DFT results

gallium monophosphide (GaP) (#216), zinc interstitial at the Ga-core 30-degree Shockley partial, Burgers vector 1/6⟨112⟩, line along ⟨110⟩, glide plane (111), core structure: glide set, with its core atoms paired along the line, one defect per 15.4 Å of line | r2SCAN meta-GGA (remark: not checked against measurements) | Fermi level above the bulk VBM at which the defect at the core changes between charge states +2 and 0: 0.82 eV | (+2/0) transition level above the bulk valence band maximum for the defect in bulk material: 0.95 eV